orthorhombic TiV3In2 (space group Amm2, no. 38) by RPA@PBEsol (remark: doubtful: it includes the strain energy of another functional's geometry) => ΔE_mix vs. I4/mmm V2In and I4/mmm Ti2In 34.92 meV per atom
tetragonal TiVIn (space group I4mm, no. 107) by rSCAN (remark: doubtful: it includes the strain energy of another functional's geometry) => ΔE_mix vs. I4/mmm V2In and I4/mmm Ti2In -26.09 meV per atom